Simulation summary

| Crystal | Symmetry | Functional | Remark | Result | lab value |
|---|---|---|---|---|---|
| lanthanum cobalt silicide (LaCoSi) | No. 129 | rev-vdW-DF2 | the magnetic order is undecided | max. atomic moment 0.37 Bohr magnetons; magnetisation μ0M 0.00 T; unsigned degree of spin polarisation at EF 0.00 %; min(E_non-FM) − EFM -2 meV per magnetic atom | - |
| strontium copper scandium oxide (Sr15Cu8ScO24) | No. 5 | r2SCAN+U | - | max. atomic moment 0.54 Bohr magnetons; magnetisation μ0M 0.02 T; min(E_non-FM) − EFM -133 meV per magnetic atom | - |
| BiB31N32 | No. 44 | HSE06+D3 | the magnetic order is undecided | max. atomic moment 0.18 Bohr magnetons; magnetisation μ0M 0.04 T | - |
| Ni2GeO4 | No. 227 | r2SCAN+U | - | max. atomic moment 1.70 Bohr magnetons; magnetisation μ0M 0.00 T; min(E_non-FM) − EFM -3 meV per magnetic atom | ordered moment = 2.2 μB (cubic, for Ni, 4.2 K) |
| intermetallic Co2Be | No. 139 | DFT-r2SCAN | - | max. atomic moment 1.54 Bohr magnetons; magnetisation μ0M 1.14 T; unsigned degree of spin polarisation at EF 35 %; min(E_non-FM) − EFM 27 meV per magnetic atom | - |
| TaRh5Ga4 | R-3m | DFT-r2SCAN | the magnetic order is undecided | max. atomic moment 0.14 Bohr magnetons; magnetisation μ0M 0.06 T; unsigned degree of spin polarisation at EF 30 %; min(E_non-FM) − EFM 1 meV per magnetic atom | - |
| ReSb7Te16F48 | No. 1 | r2SCAN+rVV10 | the magnetic order is undecided | max. atomic moment 0.89 Bohr magnetons; magnetisation μ0M 0.02 T; min(E_non-FM) − EFM 0.0 meV per magnetic atom | - |
| intermetallic TaFePt2 | No. 139 | DFT-r2SCAN | - | max. atomic moment 2.90 Bohr magnetons; magnetisation μ0M 0.51 T; unsigned degree of spin polarisation at EF 43 %; min(E_non-FM) − EFM 132 meV per magnetic atom | - |
| lanthanum gallium ruthenium oxide (La7Ga16RuO36) | No. 1 | DFT-r2SCAN | the magnetic order is undecided | max. atomic moment 0.61 Bohr magnetons; magnetisation μ0M 0.02 T; min(E_non-FM) − EFM 0.0 meV per magnetic atom | - |
| ZrTi16Fe15 | Fm-3m | DFT-r2SCAN | - | max. atomic moment 1.99 Bohr magnetons; magnetisation μ0M 0.13 T; unsigned degree of spin polarisation at EF 11 % | - |
| hafnium iron nitride (Hf3FeN) | No. 63 | DFT-r2SCAN | - | max. atomic moment 1.65 Bohr magnetons; magnetisation μ0M 0.00 T; unsigned degree of spin polarisation at EF 0.00 %; min(E_non-FM) − EFM -64 meV per magnetic atom | - |
| CaMg28FeCr2O32 | No. 69 | DFT-HSE06 | - | max. atomic moment 3.37 Bohr magnetons; magnetisation μ0M 0.08 T; min(E_non-FM) − EFM -4 meV per magnetic atom | - |
| ScTiSb | P4/nmm | r2SCAN+rVV10 | - | max. atomic moment 0.65 Bohr magnetons; magnetisation μ0M 0.00 T; unsigned degree of spin polarisation at EF 0.00 %; min(E_non-FM) − EFM -18 meV per magnetic atom | - |
| intermetallic Sc5TlGa2 | No. 140 | DFT-r2SCAN | the magnetic order is undecided | max. atomic moment 0.16 Bohr magnetons; magnetisation μ0M 0.09 T; unsigned degree of spin polarisation at EF 14 % | - |
| MnIn3Al8Sb12 | P1 | r2SCAN+rVV10 | - | max. atomic moment 4.18 Bohr magnetons; magnetisation μ0M 0.06 T; unsigned degree of spin polarisation at EF 83 %; min(E_non-FM) − EFM 7 meV per magnetic atom | - |
| MnIrAl2 | P4/mmm | DFT-r2SCAN | - | max. atomic moment 2.91 Bohr magnetons; magnetisation μ0M 0.57 T; unsigned degree of spin polarisation at EF 24 %; min(E_non-FM) − EFM 22 meV per magnetic atom | - |
| niobium indium tin sulfide (NbIn31Sn16S16) | No. 3 | r2SCAN+rVV10 | the magnetic order is undecided | max. atomic moment 1.08 Bohr magnetons; magnetisation μ0M 0.01 T; unsigned degree of spin polarisation at EF 81 %; min(E_non-FM) − EFM 0.0 meV per magnetic atom | - |
| monoclinic Gd2MoO6 | - | r2SCAN+rVV10 | the magnetic order is undecided | max. atomic moment 6.84 Bohr magnetons; magnetisation μ0M 0.00 T; min(E_non-FM) − EFM -2 meV per magnetic atom | - |
| intermetallic Fe3Co4Al | No. 123 | DFT-r2SCAN | - | max. atomic moment 3.07 Bohr magnetons; magnetisation μ0M 1.91 T; unsigned degree of spin polarisation at EF 75 %; min(E_non-FM) − EFM 250 meV per magnetic atom | - |
| MnP4O11 | No. 2 | r2SCAN+U | the magnetic order is undecided | max. atomic moment 4.27 Bohr magnetons; magnetisation μ0M 0.00 T; min(E_non-FM) − EFM 0.0 meV per magnetic atom | - |
| intermetallic Pu2Hg3Bi3 | No. 47 | DFT-r2SCAN | - | max. atomic moment 5.33 Bohr magnetons; magnetisation μ0M 0.00 T; unsigned degree of spin polarisation at EF 0.00 %; min(E_non-FM) − EFM -61 meV per magnetic atom | - |
| zinc indium sulfide (Zn26InS27) | No. 216 | r2SCANh | the magnetic order is undecided | max. atomic moment 0.12 Bohr magnetons; magnetisation μ0M 0.01 T | - |
| VW7(P2O7)8 | No. 2 | r2SCAN+U | the magnetic order is undecided | max. atomic moment 1.55 Bohr magnetons; magnetisation μ0M 0.08 T; min(E_non-FM) − EFM -1 meV per magnetic atom | - |
| magnesium mercury ruthenium sulfide (Mg8Hg3RuS12) | No. 1 | HSEsol | - | max. atomic moment 2.55 Bohr magnetons; magnetisation μ0M 0.00 T | - |
| CaCrP2O7 | P-1 | DFT-HSE06 | - | max. atomic moment 3.12 Bohr magnetons; magnetisation μ0M 0.00 T | - |
| barium vanadium oxide (BaV3O6) | No. 71 | DFT-r2SCAN | the magnetic order is undecided | max. atomic moment 1.16 Bohr magnetons; magnetisation μ0M 0.39 T; min(E_non-FM) − EFM 2 meV per magnetic atom | - |
| titanium chromium arsenide (TiCrAs) | No. 189 | DFT-r2SCAN | - | max. atomic moment 2.54 Bohr magnetons; magnetisation μ0M 0.54 T; unsigned degree of spin polarisation at EF 50 %; min(E_non-FM) − EFM 90 meV per magnetic atom | - |
| potassium sodium gadolinium bromide (KNa2GdBr6) | No. 146 | DFT-r2SCAN | the magnetic order is undecided | max. atomic moment 6.97 Bohr magnetons; magnetisation μ0M 0.24 T; min(E_non-FM) − EFM 0.0 meV per magnetic atom | - |
| ε-FeSi | - | r2SCANh | - | max. atomic moment 1.75 Bohr magnetons; magnetisation μ0M 0.00 T | FeSi (phase not stated): saturation moment per atom = 0.1 μB (5 K, disordered alloy, per Fe atom, magnetisation measurements) |
| holmium cobalt gallium germanide (HoCoGa3Ge) | No. 139 | r2SCAN+rVV10 | 4f moments left out; the magnetic order is undecided | max. atomic moment 0.89 Bohr magnetons; magnetisation μ0M 0.08 T; unsigned degree of spin polarisation at EF 1 %; min(E_non-FM) − EFM 0.0 meV per magnetic atom | - |
| Ca7InV8O16 | C2 | DFT-HSE06 | - | max. atomic moment 2.22 Bohr magnetons; magnetisation μ0M 0.00 T; min(E_non-FM) − EFM -124 meV per magnetic atom | - |
| lithium manganese oxide (Li6Mn15O32) | No. 2 | r2SCAN+U | the magnetic order is undecided | max. atomic moment 3.30 Bohr magnetons; magnetisation μ0M 0.38 T; unsigned degree of spin polarisation at EF 0.00 %; min(E_non-FM) − EFM -1 meV per magnetic atom | - |